the gas-phase oxidative addition WCp2 + CH4 → WH(CH3)Cp2 was studied in transition-state theory with Eckart tunneling on ωB97M-V//ωB97X-D3(BJ) (remark: this method missed its lab check on rates; needs a change of spin, so may be far slower; may be far slower at low pressure; a path in another spin may be far faster; strong spin-orbit coupling is left out), where its log10 of the per-collision reaction efficiency for the triplet channel at 100 °C in the high-pressure limit equals -27.6, its log10 of the per-collision reaction efficiency for the triplet channel at 200 °C in the high-pressure limit equals -22.5, its log10 of the per-collision reaction efficiency for the triplet channel at 300 °C in the high-pressure limit equals -19.1 and its log10 of the per-collision reaction efficiency for the triplet channel at 400 °C in the high-pressure limit equals -16.7.

polar Pca2₁ Hf0.5Zr0.5O2 containing Er on 18.8% of cation sites together with compensating O-site vacancies on 4.69% of O sites (σ = 0, Hf13Zr13Er6O61 SQS (one configuration), monodomain, direction 1 = longest axis, direction 3 = +P defined from the fluorite structure) was studied in r²SCAN+rVV10 (remark: not checked against measurements; the polar phase is strongly distorted; a more distorted form of the stress-free polar phase is lower), where its C11 equals 346 GPa, its C22 equals 386 GPa, its C33 equals 373 GPa, its C23 equals 129 GPa, its C13 equals 108 GPa and its C12 equals 140 GPa.

The ligand transfer F* + Hacac → acac* + HF, which hands acac to a top Zn atom (originally bonded to 4 F and 1 O) on fluorinated wurtzite ZnO(10-10), with 11.9 F per nm² (1.34 nm² cell) was studied in RPBE//r²SCAN+rVV10 (remark: not checked against measurements; the surface is metastable, as it has a lower form), where its binding energy of the reactant on the surface before reaction (negative if bound) equals 0.28 eV, its reaction energy from the separated reactants to the separated products equals 0.75 eV, its energy of the adsorbed product state with respect to the separated reactants equals 1.08 eV, its product desorption energy equals -0.33 eV and its energy of reaction from isolated reactants to desorbed products, with the surface in its most stable structure found equals 0.80 eV.

Within ωB97M-V//r²SCAN+rVV10, NF3/bixbyite-Y2O3(111) (clean surface) (coverage 0.52 per nm², reacted: split into NOF (with O from the surface, on Y) and 2 × F (on Y), 2 F-N bonds opened) (remark: not checked against measurements; other products may be lower) is found to have a reaction energy for chemisorption from the gas, with reaction at the surface (negative = exothermic) of -6.41 eV.

a freestanding ZrO2 membrane with (-101) faces and 8 cation layers, derived from the monoclinic P21/c polymorph (each face with 1 O exchanged for NH per 35 Å²) was studied in HSE06 on r²SCAN+rVV10 geometries (remark: not checked against measurements; sensitive to the arrangement of H; the k-mesh can miss a band edge), where its two-surface average ionization energy (IE) equals 6.18 eV, its average electron affinity (EA) of the top and bottom surfaces equals 1.65 eV and its calculated band gap E_g (counting any surface states) equals 4.5 eV.

Gold in an interstitial position (Au_i) in silicon-I (charge +1, atom: Si with 4 Si at 2.32 to 2.57 Å and 1 Au at 2.45 Å, 2.4 Å from the defect) was studied in HSE06 ΔSCF on r²SCAN geometries (remark: such values missed their lab check; one k-point can split like atoms by about 0.3 eV; the frozen core may make Si's shifts 10 to 20% too large), where its Si 2p core-electron binding energy shift (ΔCEBE) relative to the pristine lattice equals 0.61 eV.

Ti/1H-WSe2 free-standing monolayer with one Se2 double vacancy, both Se atoms of a column removed (one Ti atom) was studied in HSE06+rVV10 on r²SCAN+rVV10 geometries (remark: the same calculation in r2SCAN+rVV10 missed its lab check), where its E_ads at the most favorable site, referenced to the isolated atom, positive for binding equals 4.32 eV, its E_TS (through-sheet penetration, free atom = 0) equals -2.05 eV, its ΔE at the most stable site, relative to an adatom on the defect-free sheet equals -2.96 eV and its saddle-point energy for permeation through the sheet, relative to an adatom on the pristine sheet equals -0.69 eV.

The etch step (*O)3SiF + HF(g) + iPrOH(g) → (*O)2SiF2 + *OH + CH3(CH(CH3)(OH))(g) (HF breaking the Si-O back bond, with iPrOH as the proton's relay) on hydroxylated α-cristobalite SiO2(101) (4.9 OH/nm², single silanols) (periodic slab with a lateral area of 1.63 nm²) was studied in HSE06-D3(BJ)//r²SCAN+rVV10 (remark: r2SCAN+rVV10 missed its lab check on barriers; a better way to the gas may need less; a higher saddle may lie on the way; a lower path may exist), where its max(E_later − E_earlier) over all pairs of states on the reaction pathway, desorption included equals 1.56 eV.